compound	system	theory	remark	result
interstitial O in amorphous InGaZnO4	at a site where it rests at charge 0 as a peroxide ion, with O bonded to Ga at 1.88 Å, Zn at 1.98 Å, and O bonded to Zn at 2.02 Å, In at 2.45 Å	HISS	a learned potential made the glass; not checked against measurements, and a related check on crystals missed; a single hole may be bound too weakly; one site in one model; includes a lasting rearrangement of the glass	acceptor level (−/0) below Ec 1.40 eV; double acceptor level (2−/−) below Ec 1.81 eV; acceptor level (−/0) above Ev 2.05 eV; double acceptor level (2−/−) above Ev 1.64 eV
gas-phase abstraction MoO2(acac)2 + H → MoO2(CH3C(O)CHC(CH2)O)(acac) + H2	acac: acetylacetonate	r2SCAN-D4//ωB97X-D3(BJ)	the same calculation in ωB97M-V missed its lab check on activation energies	ΔH‡(298 K) relative to separated reactants on the doublet surface -3.7 kJ/mol